First-principles data

β-O₂Te, (001)-plane biaxial strain: -4.5%, cell clamped out of plane
functional: MACE-MPA-0+D3(BJ) (machine-learned potential)
energy difference ΔE with respect to the unstrained lattice: 27.63 meV/atom
average in-plane stress (tensile positive): -6.939 GPa

C₁₆H₆F₄N₂O₂ (#14)
functional: r2SCAN+D3(BJ)-ATM
remark: doubtful
conduction-band effective mass: 4.15 m_e

AgCd₂Ce (#131)
functional: GGA-PBEsol
crystal density: 8.654 g/cc
mean nearest-neighbor separation: 2.975 angstrom
a: 7.555 angstrom
c lattice constant: 6.358 angstrom

Li₃NaO₄Pt (#1)
functional: MACE-MPA-0 (machine-learned potential)
volume: 11.9 A^3/atom

C₃Ge₄NbSi₆ (#160)
functional: PET-MAD-S 1.6 (machine-learned potential)
Hill shear modulus: 51.01 GPa
Young's modulus (Voigt–Reuss–Hill average): 133.0 GPa
second-order elastic constant C11: 173.8 GPa
second-order elastic constant C12: 63.98 GPa
second-order elastic constant C13: 75.72 GPa
second-order elastic constant C33: 255.1 GPa

Co₂Fe₄MnPd (#139)
functional: HSE06
density of states within about 0.2 eV of the Fermi energy: 0.369 states/eV per atom
spin polarisation in the vicinity of the Fermi level: -21.39 %
largest local spin magnetic moment μ_spin: 3.723 Bohr magnetons

CoGe₂Ni₃ (#99)
functional: GGA-PBEsol
density of states within about 0.2 eV of the Fermi energy: 0.657 states/eV per atom

Co₄Cu₃Ru (#47)
functional: PBEsol+DMFT
largest lasting magnetic moment of any d shell in the paramagnetic regime: 0.991 Bohr magnetons
maximum instantaneous local moment of a d shell: 1.660 Bohr magnetons
QP mass enhancement: 2.546

TiP (I41md)
functional: GGA-PBEsol
volume: 15.1 A^3/atom

ZrSnPtS6 (P3m1)
functional: LDA
conduction-band effective mass: 0.54 m_e

As₃Ca₂CsMg₂ (#47)
functional: revTPSS
calculated E_gap: 0.82 eV

IrAu5 (C2/m)
functional: HSE06
E_form: 0.21 eV atom⁻¹